DFT results

crystal & symmetry & functional & result \\
\hline
rock-salt ScSe & Fm-3m & DFT (r2SCAN) & unscreened plasma frequency 6.0 eV; root-mean-square Fermi velocity 0.69 ×10⁶ m/s; ħω_ln 8.0 meV; ħω̄_2 12 meV; Eliashberg function moment 2∫ω α²F(ω) dω 210 meV²; phonon energy at which the cumulative electron-phonon coupling λ(ω) reaches half its total 8.9 meV \\
CaPdIn4 & Cmcm & DFT (r2SCAN) & Drude plasma frequency in the a direction 6.0 eV; plasma frequency along the b axis 4.5 eV; Drude plasma energy ħω_p in the c direction 5.1 eV \\
V3AlC2 & P63/mmc & DFT (r2SCAN) & Drude plasma frequency in the a direction 4.0 eV; Drude plasma energy ħω_p in the c direction 2.0 eV \\
Sr2PdAuAs2 & P-6m2 & PBEsol + SOC & Drude plasma frequency in the a direction 4.4 eV; Drude plasma energy ħω_p in the c direction 0.34 eV \\
YRh3B2 & P6/mmm & DFT (r2SCAN) & unscreened plasma frequency 4.9 eV; root-mean-square Fermi velocity 0.58 ×10⁶ m/s; ħω_ln 14 meV; ħω̄_2 24 meV; Eliashberg function moment 2∫ω α²F(ω) dω 410 meV²; phonon energy at which the cumulative electron-phonon coupling λ(ω) reaches half its total 11 meV \\
MgZrBi & P4/nmm & DFT (r2SCAN) & unscreened plasma frequency 2.9 eV; root-mean-square Fermi velocity 0.59 ×10⁶ m/s; ħω_ln 15 meV; ħω̄_2 18 meV; Eliashberg function moment 2∫ω α²F(ω) dω 37 meV²; phonon energy at which the cumulative electron-phonon coupling λ(ω) reaches half its total 19 meV \\
YRhGe2 & Immm & DFT (r2SCAN) & Drude plasma frequency in the a direction 4.8 eV; plasma frequency along the b axis 1.9 eV; Drude plasma energy ħω_p in the c direction 2.2 eV \\
Pd5ZnS & P4/mmm & DFT (r2SCAN) & unscreened plasma frequency 2.9 eV; root-mean-square Fermi velocity 0.38 ×10⁶ m/s; density of states at the Fermi level for both spins 0.33 per eV per atom; electron–phonon coupling constant λ 0.31; λtr 0.31; phonon energy ħω where cumulative λtr(ω) reaches λtr/2 12 meV \\